Simulation summary

We ran DFT (PBEsol) on a neutral Ba vacancy in BaSrTiSe4 [P21/m] (28-atom cell, from the pure elements) and found that its formation energy is 6.5 eV. When a neutral silver self-interstitial (Ag$_{i}$) in AuAg$_{5}$Te$_{8}$ [I$\bar{4}$] (28-atom supercell, elemental reference states) is calculated with TM (remark: doubtful: it includes the strain energy of another functional's geometry), the formation energy is 0.1 eV. We ran PET-OMAD-S (machine-learned potential) on a neutral arsenic vacancy (VAs) (9-fold site) in Zr$_{2}$TiPdNi$_{3}$As$_{4}$ [P1] (33-atom supercell, elemental reference states) and found that its formation energy is 3.0 eV. When a neutral tantalum vacancy (VTa) in Ta$_{2}$Pd$_{9}$Ga [P4/mmm] (24-atom supercell, elemental reference states) is calculated with LAK (remark: doubtful: it includes the strain energy of another functional's geometry), the formation energy is 0.2 eV. When a neutral vanadium vacancy (Vac$_{V}$) (site 1 of 2) in Ta$_{2}$WV$_{3}$C$_{6}$ [C2/m] (24-atom supercell, elemental reference states) is calculated with DFT (PBEsol), the formation energy is 4.6 eV. When a neutral P-on-Ga antisite (site 2 of 2) in In3Ga3Al2P8 [P-4] (32-atom cell, from the pure elements) is calculated with HSE06 hybrid DFT (remark: doubtful: it includes the strain energy of another functional's geometry), the formation energy is 3.1 eV. We ran PET-OMat-S (machine-learned potential) on a neutral H interstitial in YbP [Fm-3m] (32-atom cell, P-rich) and found that its formation energy is 0.6 eV. When a neutral Sn vacancy in Y2SnC [R-3m] (28-atom cell, from the pure elements) is calculated with r2SCAN meta-GGA, the formation energy is 1.6 eV. When a neutral iron-on-gallium antisite (FeGa) in Fe$_{2}$NiGa [P4/mmm] (32-atom supercell, elemental reference states) is calculated with r2SCAN meta-GGA (remark: doubtful: it includes the strain energy of another functional's geometry), the formation energy is 0.8 eV. When a neutral phosphorus self-interstitial (P$_{i}$) in In$_{5}$GaP$_{5}$As [Pmm2] (24-atom supercell, elemental reference states) is calculated with HSE06 hybrid DFT (remark: doubtful: it includes the strain energy of another functional's geometry), the formation energy is 3.2 eV. We ran optB88-vdW on a neutral Se vacancy (site 7 of 8) in NbW2MoSe8 [Cm] (24-atom cell, from the pure elements) (remark: doubtful: it includes the strain energy of another functional's geometry) and found that its formation energy is 2.3 eV. We ran r2SCAN meta-GGA on a neutral barium self-interstitial (Ba$_{i}$) in Ba$_{2}$ScZrO$_{6}$ [Fm$\bar{3}$m] (30-atom supercell, elemental reference states) and found that its formation energy is 2.1 eV.